Simulation summary

r2SCAN+U gives V2NaO4 in Pnma (element: Na) an average binding energy of the Na atoms of 2.76 eV atom⁻¹, an average voltage for complete sodium deintercalation of 2.76 V, a volume expansion on Na insertion, relative to the empty host of 7.3 %, an energy above the convex hull of competing phases for the host emptied of all sodium of 69 meV per atom and a max. strain at 100% Na removal of 4.9 %.